Computed values

At the mBEEF level, PdAg (Pmmn) shows a mean atomic volume of 16.0 Å³ per atom. At the GFN1-xTB (tight binding) level, Ga5P2As2Sb (R3m) (-0.5% biaxial strain in the (10-10) plane) shows a mean atomic volume of 24.2 Å³ per atom. According to N12, TaNbBi2 (Pmm2) (+2% biaxial strain in the (010) plane) has a mean atomic volume of 22.5 Å³ per atom. At the PET-OMat-S (machine-learned potential) level, Ag5Si (P-62m) shows a mean atomic volume of 17.2 Å³ per atom.